Computed values

Q: What does r²SCAN50+SOC give for Lu3InO4F4 in P1, No. 1 (remark: doubtful: it includes the strain energy of another functional's geometry)?
A: The energy of mixing from InOF and LuOF in the P21/c structure is 12.12 meV/atom.

Task: estimate the WC result for LuIn3O4F4 in P1, No. 1 (remark: doubtful: it includes the strain energy of another functional's geometry).
Answer: energy of mixing from InOF and LuOF in the P21/c structure 10.66 meV/atom

Q: What does WC give for LuInO2F2 in Pc (remark: doubtful: it includes the strain energy of another functional's geometry)?
A: The energy of mixing from InOF and LuOF in the P21/c structure is 21.79 meV/atom.